First-principles data

ordered Ga0.5Al0.5 [C2/m, monoclinic] ((001) in-plane biaxial strain of +1%) was studied in PBEsol (remark: doubtful: the k-mesh, or the interpolation on it, may be too coarse), where its density of states N(E) averaged over approximately EF ± 0.2 eV equals 0.383 states/eV per atom.
LaFeB2 [P41] was studied in PBE, where its magnetization M equals 0.26 μ_B/atom.
Within WC, Cu4O3 (copper oxide) [I4_1/amd, tetragonal] ((001) in-plane biaxial strain of -3%) is found to have a magnetization M of 0.00 μ_B/atom.
CsCl-type ThBi was studied in PBEsol, where its volume equals 29.3 Å3/atom.